Crystal & Space group & Functional & Formation energy per atom [eV atom⁻¹] & lab value \\
\hline
Sr2TaN3 & C2/c & r2SCANh & -1.4 & - \\
Sm5Zn4In & P4/mmm & DFT (r2SCAN) & -0.4 & - \\
SrFe2O(PO4)2 & Pnma & r2SCAN+U & -2.5 & - \\
Ba(OH)2·3H2O & Pnma & DFT (r2SCAN) & -1.4 & formation enthalpy = -442 kcal/mol for Ba(OH)2(H2O)3 (298 K) \\